DFT results

Formula  Symmetry  Theory  Elastic stiffness constant C<sub>11</sub> [GPa]  Elastic stiffness constant C<sub>12</sub> [GPa]  Elastic stiffness constant C<sub>13</sub> [GPa]  Elastic stiffness constant C<sub>33</sub> [GPa]  Elastic stiffness constant C<sub>44</sub> [GPa]  Elastic stiffness constant C<sub>14</sub> [GPa]
AgCrS<sub>2</sub>  R3m  r²SCAN  130  47.2  59.7  175  20.8  -2.6